Y3SiSe2 [Immm] by DFT-r2SCAN -> volume per atom 24 Å³ per atom
ordered Sn0.5Ge0.5Te [Cm, monoclinic] by r2SCAN+rVV10 -> formation energy with respect to competing phases 23 meV/atom
K2MgTiSi2 [P-4m2] by DFT-r2SCAN -> volume per atom 27 Å³ per atom
La2Cu2O5 [C2/c, monoclinic] by r2SCAN+U -> bulk modulus 146 GPa
LuO(NO3) [I-4, tetragonal] by r2SCANh (remark: without LO-TO splitting) -> top zone-centre optical mode 1563 cm^-1
Rb2Si4O9 [P-1], temperature: 300 by Boltzmann equation in PET-MAD, on a structure that the potential relaxed and DFT didn't -> off-diagonal fraction κOD/κL at room temperature (phonon Boltzmann transport, MLFF) 30.65 %, 4-phonon scattering normalised by total scattering for heat-transporting modes at room temperature (phonon Boltzmann equation, MLFF) 16.5 %, Λ at κ_cum/κL = 0.5 (MLP-based phonon BTE, 300 K) 3.7 nm, aa component of the lattice thermal conductivity tensor at room temperature (phonon Boltzmann equation, ML interatomic potential) 1.49 W/mK, MLIP-BTE κl ∥ b at room temperature 1.47 W/mK, lattice thermal conductivity κL in the c direction at room temperature from the phonon BTE with a machine learning interatomic potential 0.65 W/mK
Sb3Se2 [C2/m, monoclinic] by r2SCAN+rVV10 -> E_f -0.2 eV atom⁻¹
Mn2Al3Ge [C2, monoclinic] by DFT-r2SCAN -> volume per atom 14 Å³ per atom